Compound & Symmetry & System & Theory & Remark & Result \\
\hline
tetragonal rutile SnO₂ & - & Pdᵢ center, in the lowest form on its migration path & DFT-PBEsol & not checked against measurements & minimum eigenvalue of the elastic dipole tensor P(q = +2), electron chemical potential at the VBM (positive for a defect that expands the host) 7.2 eV; middle principal elastic dipole moment at charge +2, Fermi level at VBM (sign convention: positive expands the crystal) 15.3 eV; P1 in the +2 charge state for EF = Ev (elastic dipole principal values ordered P1 ≥ P2 ≥ P3, positive for dilatation of the crystal) 21.2 eV \\
HfZrO₄ & Pc, monoclinic & La_Hf–Y_Hf, an ordered alloy, in its lowest form at each charge & DFT (r2SCAN) & the pair may not be bound; not checked against measurements & minimum eigenvalue of the elastic dipole tensor P(q = -2), electron chemical potential at the VBM (positive for a defect that expands the host) 23.1 eV; middle principal elastic dipole moment at charge -2, Fermi level at VBM (sign convention: positive expands the crystal) 34.6 eV; P1 in the -2 charge state for EF = Ev (elastic dipole principal values ordered P1 ≥ P2 ≥ P3, positive for dilatation of the crystal) 37.2 eV \\
zircon-type ZrSiO₄ & - & F_O–Y_Zr, in its lowest form at each charge & hybrid DFT (HSE06) & not checked against measurements & lowest principal elastic dipole moment at charge 0 (positive sign: defect expands the lattice) 9.6 eV; median of the three elastic dipole tensor eigenvalues for the defect with charge 0 (positive when the crystal tends to expand) 11.3 eV; largest principal value of the elastic dipole tensor in charge state 0 (positive for lattice expansion) 14.9 eV \\
GaN & - & Li_Ga–Mg_Ga, in its lowest form at each charge & hybrid DFT (HSE06) & not checked against measurements & minimum eigenvalue of the elastic dipole tensor P(q = -1), electron chemical potential at the VBM (positive for a defect that expands the host) 5.5 eV; middle principal elastic dipole moment at charge -1, Fermi level at VBM (sign convention: positive expands the crystal) 8.1 eV; P1 in the -1 charge state for EF = Ev (elastic dipole principal values ordered P1 ≥ P2 ≥ P3, positive for dilatation of the crystal) 9.9 eV \\
BN & F4̄3m, cubic & Be_B–Be_B, in its lowest form at each charge & hybrid DFT (HSE06) & not checked against measurements & minimum eigenvalue of the elastic dipole tensor P(q = -1), electron chemical potential at the VBM (positive for a defect that expands the host) 5.6 eV; middle principal elastic dipole moment at charge -1, Fermi level at VBM (sign convention: positive expands the crystal) 16.8 eV; P1 in the -1 charge state for EF = Ev (elastic dipole principal values ordered P1 ≥ P2 ≥ P3, positive for dilatation of the crystal) 18.8 eV \\
Si₂N₂O & Cmc2₁, orthorhombic & Al_Si–Al_Si, in its lowest form at each charge & DFT (r2SCAN) & the supercell may bias an open shell's anisotropy; not checked against measurements & lowest principal elastic dipole moment at charge 0 (positive sign: defect expands the lattice) 6.7 eV; median of the three elastic dipole tensor eigenvalues for the defect with charge 0 (positive when the crystal tends to expand) 13.4 eV; largest principal value of the elastic dipole tensor in charge state 0 (positive for lattice expansion) 16.3 eV \\
wurtzite AlN & P63mc & Hf on Al's site next to interstitial N, in its lowest form at each charge & DD-r2SCAN & not checked against measurements & minimum eigenvalue of the elastic dipole tensor P(q = +1), electron chemical potential at the VBM (positive for a defect that expands the host) 20.2 eV; middle principal elastic dipole moment at charge +1, Fermi level at VBM (sign convention: positive expands the crystal) 21.6 eV; P1 in the +1 charge state for EF = Ev (elastic dipole principal values ordered P1 ≥ P2 ≥ P3, positive for dilatation of the crystal) 31.0 eV \\
4H-SiC & - & Ti_Si–Hᵢ, in its lowest form at each charge & DFT (r2SCAN) & not checked against measurements & minimum eigenvalue of the elastic dipole tensor P(q = -1), electron chemical potential at the VBM (positive for a defect that expands the host) 10.4 eV; middle principal elastic dipole moment at charge -1, Fermi level at VBM (sign convention: positive expands the crystal) 10.6 eV; P1 in the -1 charge state for EF = Ev (elastic dipole principal values ordered P1 ≥ P2 ≥ P3, positive for dilatation of the crystal) 12.4 eV \\
MgO & - & Ga_Mg–Li_Mg, in its lowest form at each charge & DFT (r2SCAN) & not checked against measurements & lowest principal elastic dipole moment at charge 0 (positive sign: defect expands the lattice) -2.7 eV; median of the three elastic dipole tensor eigenvalues for the defect with charge 0 (positive when the crystal tends to expand) -1.9 eV; largest principal value of the elastic dipole tensor in charge state 0 (positive for lattice expansion) -1.8 eV \\
Si & - & Sb_Si–Se_Si, in its lowest form at each charge & DD-r2SCAN & - & minimum eigenvalue of the elastic dipole tensor P(q = +1), electron chemical potential at the VBM (positive for a defect that expands the host) 6.4 eV; middle principal elastic dipole moment at charge +1, Fermi level at VBM (sign convention: positive expands the crystal) 6.4 eV; P1 in the +1 charge state for EF = Ev (elastic dipole principal values ordered P1 ≥ P2 ≥ P3, positive for dilatation of the crystal) 17.2 eV \\
alpha-Al₂O₃ & - & interstitial vanadium atom, in the lowest form on its migration path & hybrid DFT (HSE06) & the supercell may bias an open shell's anisotropy; not checked against measurements & minimum eigenvalue of the elastic dipole tensor P(q = +2), electron chemical potential at the VBM (positive for a defect that expands the host) 11.7 eV; middle principal elastic dipole moment at charge +2, Fermi level at VBM (sign convention: positive expands the crystal) 11.7 eV; P1 in the +2 charge state for EF = Ev (elastic dipole principal values ordered P1 ≥ P2 ≥ P3, positive for dilatation of the crystal) 42.0 eV \\
zinc-blende GaAs & F-43m & Se on As's site next to interstitial H, in its lowest form at each charge & DFT (r2SCAN) & - & lowest principal elastic dipole moment at charge 0 (positive sign: defect expands the lattice) 2.7 eV; median of the three elastic dipole tensor eigenvalues for the defect with charge 0 (positive when the crystal tends to expand) 2.7 eV; largest principal value of the elastic dipole tensor in charge state 0 (positive for lattice expansion) 4.8 eV \\
cubic Y₂O₃ & - & La_Y–V_Y, in the lowest form on its migration path & hybrid DFT (HSE06) & a rival form or path lies close; not checked against measurements & minimum eigenvalue of the elastic dipole tensor P(q = -3), electron chemical potential at the VBM (positive for a defect that expands the host) 14.9 eV; middle principal elastic dipole moment at charge -3, Fermi level at VBM (sign convention: positive expands the crystal) 19.8 eV; P1 in the -3 charge state for EF = Ev (elastic dipole principal values ordered P1 ≥ P2 ≥ P3, positive for dilatation of the crystal) 27.6 eV \\
CuAu-I ordered InGaAs₂ & P4̄m2, tetragonal & Cr_Ga center, an ordered alloy, in its lowest form at each charge & DFT (r2SCAN) & not checked against measurements & minimum eigenvalue of the elastic dipole tensor P(q = -1), electron chemical potential at the VBM (positive for a defect that expands the host) -1.5 eV; middle principal elastic dipole moment at charge -1, Fermi level at VBM (sign convention: positive expands the crystal) 1.7 eV; P1 in the -1 charge state for EF = Ev (elastic dipole principal values ordered P1 ≥ P2 ≥ P3, positive for dilatation of the crystal) 1.7 eV \\
α-quartz GeO2 & P3121 & Hf on Ge's site next to a vacancy of O, in its lowest form at each charge & DFT (r2SCAN) & the pair may not be bound; not checked against measurements & lowest principal elastic dipole moment at charge 0 (positive sign: defect expands the lattice) -1.1 eV; median of the three elastic dipole tensor eigenvalues for the defect with charge 0 (positive when the crystal tends to expand) -0.5 eV; largest principal value of the elastic dipole tensor in charge state 0 (positive for lattice expansion) 5.6 eV \\
monoclinic ZrO2 & P21/c & Al on Zr's site next to Ga on Zr's site, in its lowest form at each charge & DFT (r2SCAN) & not checked against measurements & minimum eigenvalue of the elastic dipole tensor P(q = -2), electron chemical potential at the VBM (positive for a defect that expands the host) -18.7 eV; middle principal elastic dipole moment at charge -2, Fermi level at VBM (sign convention: positive expands the crystal) -2.7 eV; P1 in the -2 charge state for EF = Ev (elastic dipole principal values ordered P1 ≥ P2 ≥ P3, positive for dilatation of the crystal) -0.2 eV \\
baddeleyite-type HfO₂ & - & F_O–Nb_Hf, in its lowest form at each charge & DFT (r2SCAN) & the supercell may bias an open shell's anisotropy; not checked against measurements & minimum eigenvalue of the elastic dipole tensor P(q = +1), electron chemical potential at the VBM (positive for a defect that expands the host) -5.4 eV; middle principal elastic dipole moment at charge +1, Fermi level at VBM (sign convention: positive expands the crystal) -0.8 eV; P1 in the +1 charge state for EF = Ev (elastic dipole principal values ordered P1 ≥ P2 ≥ P3, positive for dilatation of the crystal) 2.0 eV \\
low quartz (SiO₂) & - & C_Si–V_Si, in its lowest form at each charge & hybrid DFT (HSE06) & depends on the cell's size; not checked against measurements & lowest principal elastic dipole moment at charge 0 (positive sign: defect expands the lattice) -32.9 eV; median of the three elastic dipole tensor eigenvalues for the defect with charge 0 (positive when the crystal tends to expand) -12.2 eV; largest principal value of the elastic dipole tensor in charge state 0 (positive for lattice expansion) 15.6 eV \\
zinc-blende ZnSe & F-43m & Ti on Zn's site, in its lowest form at each charge & DFT (r2SCAN) & not checked against measurements & minimum eigenvalue of the elastic dipole tensor P(q = +1), electron chemical potential at the VBM (positive for a defect that expands the host) 3.6 eV; middle principal elastic dipole moment at charge +1, Fermi level at VBM (sign convention: positive expands the crystal) 3.6 eV; P1 in the +1 charge state for EF = Ev (elastic dipole principal values ordered P1 ≥ P2 ≥ P3, positive for dilatation of the crystal) 4.5 eV \\
ZnO & - & Ag_Zn–F_O, in its lowest form at each charge & DFT (r2SCAN) & not checked against measurements & minimum eigenvalue of the elastic dipole tensor P(q = +1), electron chemical potential at the VBM (positive for a defect that expands the host) 7.3 eV; middle principal elastic dipole moment at charge +1, Fermi level at VBM (sign convention: positive expands the crystal) 10.7 eV; P1 in the +1 charge state for EF = Ev (elastic dipole principal values ordered P1 ≥ P2 ≥ P3, positive for dilatation of the crystal) 13.9 eV \\
HfSiO₄ & I4₁/amd, tetragonal & Si_Hf–Ti_Hf, in its lowest form at each charge & DD-r2SCAN & the supercell may bias an open shell's anisotropy; not checked against measurements & minimum eigenvalue of the elastic dipole tensor P(q = -1), electron chemical potential at the VBM (positive for a defect that expands the host) -25.4 eV; middle principal elastic dipole moment at charge -1, Fermi level at VBM (sign convention: positive expands the crystal) -18.1 eV; P1 in the -1 charge state for EF = Ev (elastic dipole principal values ordered P1 ≥ P2 ≥ P3, positive for dilatation of the crystal) 4.8 eV \\
rhombohedral LaAlO3 & R-3c & Hf on Al's site next to Sr on La's site, in its lowest form at each charge & DFT (r2SCAN) & rough, as the host's stress is far from linear; not checked against measurements & lowest principal elastic dipole moment at charge 0 (positive sign: defect expands the lattice) 18.2 eV; median of the three elastic dipole tensor eigenvalues for the defect with charge 0 (positive when the crystal tends to expand) 19.1 eV; largest principal value of the elastic dipole tensor in charge state 0 (positive for lattice expansion) 19.8 eV \\
C & Fd-3m & Si on C's site next to interstitial C, in its lowest form at each charge & DFT (r2SCAN) & - & lowest principal elastic dipole moment at charge 0 (positive sign: defect expands the lattice) 36.4 eV; median of the three elastic dipole tensor eigenvalues for the defect with charge 0 (positive when the crystal tends to expand) 41.7 eV; largest principal value of the elastic dipole tensor in charge state 0 (positive for lattice expansion) 87.3 eV \\
zinc-blende BAs & - & Si_As–V_B, in its lowest form at each charge & DFT (r2SCAN) & not checked against measurements & minimum eigenvalue of the elastic dipole tensor P(q = -1), electron chemical potential at the VBM (positive for a defect that expands the host) -10.5 eV; middle principal elastic dipole moment at charge -1, Fermi level at VBM (sign convention: positive expands the crystal) -3.2 eV; P1 in the -1 charge state for EF = Ev (elastic dipole principal values ordered P1 ≥ P2 ≥ P3, positive for dilatation of the crystal) 5.0 eV \\